Simulation summary

## gas-phase dissociative ionization e⁻ + SiH2(tBu) → SiH(tBu) + H⁺ + 2 e⁻
B2GP-PLYP-D3(BJ)//ωB97X-D3(BJ) results
remark: not checked against measurements
thermochemical threshold energy at 0 K: 16.50 eV